Calculated properties

tetragonal ZrAl3(001)/tetragonal Cu2CdSnS4(001) interface by r2SCAN+rVV10 with HSE06 band edges (remark: this method failed a lab check: a barrier's change between two metals on one substrate) => n-type barrier height -0.10 eV, p-type barrier height 1.17 eV
largely disordered NiZr/a-Al2O3, interfacial oxygen 2 nm⁻² by r2SCAN (remark: a learned potential made the glass; this method failed its lab check) => effective gate work function φm,eff 3.456 eV
orthorhombic GeSe(001) on a cubic AgCl(110) substrate by r2SCAN+rVV10 with HSE06 band edges => valence band offset Ev(GeSe) − Ev(AgCl) 0.96 eV, conduction band offset Ec(GeSe) − Ec(AgCl) -0.07 eV
cubic MgAg(110) on top of cubic ZnSe(110) by r2SCAN+rVV10 (remark: this method failed a lab check: work of separation) => ideal work of separation 0.89 J m⁻²
Amm2 BaTiO3(100) on I-42m Cu2CdGeTe4(001) by r2SCAN+rVV10 => ideal work of separation 0.61 J m⁻², shortest interatomic distance across the interface 1.93 Å, interfacial dipole -0.22 eV
a-Ga0.7Ba0.3O1.35–4H-SiC interface by r2SCAN with hybrid band edges (remark: a learned potential made the glass) => valence band offset (hole barrier) 2.371 eV
monoclinic Ir4Si5(001)/tetragonal MgF2(100) interface by r2SCAN+rVV10 with HSE06 band edges (remark: this method failed a lab check: a barrier's change between two metals on one substrate) => n-type barrier height 2.39 eV, p-type barrier height 7.24 eV
largely disordered AlPt/a-ZrO2, interfacial oxygen 2 nm⁻² by r2SCAN with HSE06 band edges (remark: a learned potential made the glass; doubtful) => p-type barrier height 3.957 eV
crystalline Os3Ti/a-HfO2, interfacial oxygen 4.5 nm⁻² by r2SCAN with HSE06 band edges (remark: a learned potential made the glass; doubtful) => p-type barrier height 3.427 eV
Pd(001)/tetragonal zirconia-structured HfO2(001) interface by r2SCAN+rVV10 with HSE06 band edges => n-type barrier height 2.32 eV
monoclinic ZrO2(110) on top of 3C-Ag(100) by r2SCAN+rVV10 (remark: an idealized interface; this method failed its lab check) => ion-relaxed inverse interfacial capacitance Ci⁻¹ 1.7 m²/F, relaxed-ion interfacial contribution to the equivalent oxide thickness 0.6 Å
orthorhombic Ca2SiO4(010) on top of rhombohedral CaPtF6(01-12) by r2SCAN+rVV10 => ideal work of separation 1.27 J m⁻², shortest interatomic distance across the interface 2.20 Å, interfacial dipole -1.14 eV
Fd-3m Ge(110) on F-43m GaAs(110) by r2SCAN+rVV10 => valence band offset Ev(Ge) − Ev(GaAs) 0.57 eV [lab value: the interface of GaAs with Ge: valence band offset = 0.54 eV (in size, (100) face, Ge grown on (1x1)As GaAs at 425 C, XPS)]
tetragonal Fe2B(001) on top of orthorhombic CdP2(010) by r2SCAN+rVV10 => shortest interatomic distance across the interface 1.97 Å, interfacial dipole 1.57 eV
Dy on InAs(001) by r2SCAN with HSE06 band edges (remark: this method failed a lab check: a barrier's change between two contacts on one III–V crystal; this method failed a lab check: a barrier's change between two nitrides or other such compounds on Si or Ge; 4f levels left out) => n-type barrier height -0.62 eV, p-type barrier height 0.87 eV
P42/mnm MoO2(100) on Pnma SrCO3(100) by r2SCAN+rVV10 with HSE06 band edges (remark: this method failed a lab check: a barrier's change between two metals on one substrate) => n-type barrier height 2.83 eV, p-type barrier height 3.57 eV
monoclinic SrGeO3(100) on a chalcopyrite AgAlTe2(110) substrate by r2SCAN+rVV10 with HSE06 band edges => valence band offset Ev(SrGeO3) − Ev(AgAlTe2) -2.92 eV, conduction band offset Ec(SrGeO3) − Ec(AgAlTe2) 0.39 eV
Ir(001) on TiO2-ended BaTiO3(001) (cubic perovskite structure) by r2SCAN+rVV10 (remark: this method failed a lab check: a work of adhesion's change between two substrates) => ideal work of separation 1.88 J m⁻², adhesion energy Wad (capped at twice the metal's surface energy) 1.88 J m⁻², wetting angle 118 °
CuAu(101)/PtSi(210) interface by r2SCAN+rVV10 => ideal work of separation 2.45 J m⁻², adhesion energy Wad (capped at twice the metal's surface energy) 2.45 J m⁻², wetting angle 42 °, equilibrium interfacial distance d0 1.77 Å
Ga0.9375Al0.0625Sb–In0.375Ga0.625P0.4375Sb0.5625 heterointerface grown on InAs0.875Sb0.125(001) by HSE06+SOC => conduction band offset Ec(In0.375Ga0.625P0.4375Sb0.5625) − Ec(Al0.0625Ga0.9375Sb) -0.296 eV, valence band offset Ev(Al0.0625Ga0.9375Sb) − Ev(In0.375Ga0.625P0.4375Sb0.5625) 0.199 eV, calculated Eg(Al0.0625Ga0.9375Sb) 0.580 eV, calculated Eg(In0.375Ga0.625P0.4375Sb0.5625) 0.483 eV
Si(100) with a ZrB12 overlayer by r2SCAN with HSE06 band edges (remark: this method failed its lab check) => n-type barrier height 0.52 eV, p-type barrier height 0.60 eV
cubic CrN(100) on top of cubic GaAs(110) by r2SCAN+rVV10 => ideal work of separation 0.73 J m⁻², shortest interatomic distance across the interface 2.57 Å, interfacial dipole -0.65 eV
Te in place of P at the interface of Au(001) on InP(001), 1.43×10¹⁴ per cm² by r2SCAN (remark: the reference site may not be converged; a lone dopant may differ; an idealized interface; this method failed its lab check on Si and Ge) => energy to transfer the dopant from the InP interior to the interface -0.87 eV
cubic PbF2(110) on top of antiferroelectric PbZrO3(100) by r2SCAN+rVV10 => ideal work of separation 0.81 J m⁻², shortest interatomic distance across the interface 2.14 Å, interfacial dipole -0.08 eV
rhombohedral PtTe(0001)/monoclinic Ta2O5(110) interface by r2SCAN+rVV10 with HSE06 band edges (remark: this method failed a lab check: a barrier's change between two metals on one substrate) => n-type barrier height 2.56 eV, p-type barrier height 2.13 eV
4H-SiC(0001) with a TiNi overlayer by r2SCAN with HSE06 band edges (remark: this method failed its lab check) => n-type barrier height 1.19 eV, p-type barrier height 1.95 eV
hexagonal V2AlC(0001) on top of cubic BAs(110) by r2SCAN+rVV10 => shortest interatomic distance across the interface 2.10 Å, interfacial dipole 0.20 eV
In0.125Ga0.875As0.5P0.5–GaP heterointerface grown on GaP(001) by HSE06+SOC => conduction band offset Ec(GaP) − Ec(In0.125Ga0.875As0.5P0.5) 0.047 eV, valence band offset Ev(In0.125Ga0.875As0.5P0.5) − Ev(GaP) 0.467 eV, calculated Eg(In0.125Ga0.875As0.5P0.5) 1.705 eV, calculated Eg(GaP) 2.218 eV
α-Ga2O3(0001) with a PdTe overlayer by r2SCAN => interfacial energy per unit area (γ_int) 1.41 J m⁻²
cubic GaAs(110) on a tetragonal InGaP2(100) [zincblende (110)] substrate, lattice match 3 by r2SCAN+rVV10 with dielectric-dependent hybrid r2SCAN band edges (remark: this method missed its lab check) => valence band offset Ev(GaAs) − Ev(InGaP2) 0.35 eV, conduction band offset Ec(GaAs) − Ec(InGaP2) -0.20 eV [lab value: the interface of GaAs with In0.5Ga0.5P: valence band offset = 0.29 eV (GaAs's edge is the higher), conduction band offset = 0.12 eV (In0.5Ga0.5P's edge is the higher)]
a-Al0.6Ga0.4O1.5–4H-SiC interface by dielectric-dependent PBE0 (remark: a learned potential made the glass) => calculated band gap of the dielectric 6.086 eV
cubic CdTe(100) on top of cubic RbCl(100) by r2SCAN+rVV10 => ideal work of separation 0.32 J m⁻², shortest interatomic distance across the interface 2.74 Å, interfacial dipole 1.02 eV